Computed values

rVV10 run on Ga2TeSe [R3m] finished: polycrystalline shear modulus in the Voigt-Reuss-Hill approximation = 16.68 GPa, Hill-averaged Young's modulus = 41.96 GPa, elastic stiffness constant C11 = 74.36 GPa, elastic stiffness constant C12 = 20.13 GPa, elastic stiffness constant C13 = 13.25 GPa
PET-MAD-S 1.6 (machine-learned potential) run on BAl3Sb4 [P-4m2] finished: polycrystalline shear modulus in the Voigt-Reuss-Hill approximation = 35.35 GPa, Hill-averaged Young's modulus = 88.40 GPa, elastic stiffness constant C11 = 106.8 GPa, elastic stiffness constant C12 = 23.13 GPa, elastic stiffness constant C13 = 43.00 GPa, elastic stiffness constant C33 = 100.5 GPa